Computed values

ωB97X-D3(BJ) gives the transition state of the gas-phase ligand exchange Ta((CH3)3CN)(N(CH3)2)3 + SiH2Cl2 → TaH((CH3)3CN)(N(CH3)2)2 + SiHCl2N(CH3)2 (singlet-state reaction) a Ta-N distance (breaking bond) of 2.10 Å, a Mayer bond order of the breaking Ta–N bond of 0.71, a Si-H distance (breaking bond) of 1.48 Å, a Mayer bond order of the breaking Si–H bond of 0.86, a r_Ta–H (forming bond) of 2.62 Å and a Mayer bond order of the incipient Ta···H bond of 0.07.
B3LYP-D4/C-PCM gives the second transition state in the aqueous cleavage of the Ta-N bond of TaO(OH)2-NHTaO(OH)2 (a cluster model of the oxidised surface of a nitride of Ta) by HO2⁻ (keeping its O-O bond) (3 further explicit waters, etchant at 1 mol/L, a path on which the metal first binds the new group; at this point: H transfer) an interatomic distance r(Ta-N) for the bond to the departing group of 2.253 Å and an imaginary frequency magnitude of 362 cm⁻¹.